Calculated properties

| Crystal | Symmetry | Functional | Formation energy [eV/atom] |
|---|---|---|---|
| CaFe2Ge2O8 | P-3 | PBE+U | -2.17 |
| HoFe6Sn4Ge2 | P6/mmm | DFT (PBE) | -0.18 |